orthorhombic BaCl2 (space group Pnma) by LDA -> calculated band gap 4.78 eV